Compound, Symmetry, Method, Formation energy from the elements [eV per atom]
Mg₄Hf₃ZrCu₃AgIn₄, R3m, r2SCAN meta-GGA, -0.08
Ta₃Nb₄CN₆, I4mm, MACE-MPA-0 (machine-learned potential), -0.92